DFT results

Formula; Symmetry; Case; Theory; Remark; Result
Hf4MoC5; #166; neutral C vacancy defect (site 2 of 3), 30-atom supercell; r2SCAN+SOC; -; DOS near E_F (about ±0.4 eV) 0.274 states/eV per atom
Mg4Pd2Ag3; P-3m1; (10-10) surface, 15.6 Å film; MS1; -; DOS near E_F (about ±0.2 eV) 0.371 states/eV per atom
YRuPdSi2; #119; substitutional Ga impurity at the Si site, 1/10 substitution; PET-MAD-S 1.6 (machine-learned potential); -; energy of substitution 0.6 eV
Sr2FeAlO6; #123; -; GGA-PBEsol; -; "DOS near E_F (about ±0.4 eV) 0.332 states/eV per atom; degree of spin polarisation around E_F -8.39 %; max. atomic spin moment m_s 2.362 Bohr magnetons"
(11-20) AlB2-type hafnium diboride surface; #191; film 10.9 angstroms in thickness; DFT-LDA; doubtful: it includes the strain energy of another functional's geometry; surface energy σ 4.2 J/m^2
(11-20) AlGeP surface; #156; film 7.8 angstroms in thickness; HSEsol; -; calculated band gap 1.0 eV
MnPt2O6; #162; -; r2SCAN+rVV10; -; heat of formation -1.0 eV/atom
Au2AgZn; R-3m; (10-10) surface, 8.4 Å film; r²SCAN; doubtful: the cells may differ in a second way, such as a distortion that only some of them made, so their differences needn't come from the stated change; surface energy σ 0.9 J/m^2
LiH3O2; C2/m; neutral O vacancy (4-fold site), 48-atom cell; HSE06+D3; -; "mean outward displacement of first-shell atoms from the defect site -0.720 Å; largest host-atom relaxation distance 0.761 Å"
Nb3WMo2; #74; -; GGA-PBEsol; -; lowest zone-centre optic mode frequency (negative when imaginary) 126.2 cm⁻¹
Nb2Mn3Ir; #194; neutral Mn on the Nb site, 36-atom supercell; r²SCAN; -; "mean outward displacement of first-shell atoms from the defect site -0.023 Å; largest host-atom relaxation distance 0.093 Å"
Sc2PBi; R-3m; (11-20) surface, 5.7 Å film; GGA-PBEsol; -; DOS near E_F (about ±0.2 eV) 0.858 states/eV per atom
Fe6Co5Ni; P-3m1; -; SOGGA; -; "DOS near E_F (about ±0.4 eV) 0.957 states/eV per atom; degree of spin polarisation around E_F -67.58 %; max. atomic spin moment m_s 2.715 Bohr magnetons"
ordered SrTe0.5S0.5; #123; -; rev-vdW-DF2; -; energy of mixing ΔE_mix (reference states: SrTe and SrS, both in space group Fm-3m) 105.9 meV per atom
TiFeSi; #62; neutral Fe on the Si site, 24 atoms per supercell, pure elements as reference; SevenNet-l3i5 (machine-learned potential); -; ΔE_f 2.4 eV
(001) TlCO2H surface; #52; film 8.7 angstroms in thickness; WC; -; electron affinity (EA) 3.0 eV
(001) wolframite-type gallium tantalate surface; #13; film 5.0 angstroms in thickness; DFT-LDA; -; electron affinity (EA) 4.4 eV
Hf6VBi2; #157; -; OFR2; -; DOS near E_F (about ±0.4 eV) 0.769 states/eV per atom
W3MoSSe7; Pm; neutral Se vacancy (site 3 of 7), 24-atom cell, from the pure elements; HSE; doubtful: it includes the strain energy of another functional's geometry; ΔE_f 3.2 eV
Ag5Cu; -; (010) film, thickness ≈ 8 Å, indexed as {11-20} in the underlying hexagonal cell, Cd substituted for the outermost Ag; GGA-PBEsol; -; DOS near E_F (about ±0.2 eV) 0.316 states/eV per atom
Ga8N3P3Sb2; P1; O substituting for N (site 3 of 3), 1 in 6; HSE; doubtful: the cell isn't fully relaxed; DOS near E_F (about ±0.4 eV) 0.074 states/eV per atom
WC-type NbN; P-6m2; -; vdW-DF3-opt1; -; DOS near E_F (about ±0.4 eV) 0.158 states/eV per atom
(10-11) VNi6Ge6 surface; #191; film 11.3 angstroms in thickness; GGA-PBEsol; -; E_vac − E_F 4.8 eV
CoCu6Al; R-3m; (11-20) surface, 10.1 Å film; HSE; doubtful; degree of spin polarisation around E_F -7.29 %